First-principles data

formula; method; remark; result
asymmetric 61.9° grain boundary (1 -5 5)/(-7 -1 1) (Σ17) in A15 Mo3Si; r²SCAN; not checked against measurements; grain boundary formation energy 1.84 J/m^2
hcp Zr (32-51) twin boundary; r²SCAN; this method missed its lab check; "grain boundary formation energy 0.635 J/m^2; ΔV/A 0.07 Å"